crystal	space group	case	theory	result
Ti$_2$(SO$_4$)$_3$ (dititanium trisulfate)	P$\bar{1}$	-	r2SCAN+U	percentage change in lattice constant a for a volume change of 1% 0.51; percentage b-axis strain at 1% volumetric strain 0.34; percent change in lattice parameter c per 1% change in volume 0.31
P4ON6	Pnnm	holes	r2SCAN with spin–orbit coupling	S (300 K, doping 1e+18 cm⁻³) 755 μV/K; S (300 K, doping 1e+19 cm⁻³) 557 μV/K; S (300 K, doping 1e+20 cm⁻³) 359 μV/K; S (300 K, doping 1e+21 cm⁻³) 168 μV/K